Simulation summary

YMn₃Ni₂ (Amm2, orthorhombic) by r2SCAN -> mean Bader basin volume (Y) 15.5 Å³, mean Bader basin volume (Mn) 15.3 Å³, mean Bader basin volume (Ni) 16.3 Å³
CoFeRh$_{4}$S$_{8}$ (F$\bar{4}$3m, no. 216) by r2SCAN -> mean Bader basin volume (Co) 13.6 Å³, mean Bader basin volume (Fe) 13.5 Å³, mean Bader basin volume (Rh) 13.7 Å³, mean Bader basin volume (S) 19.7 Å³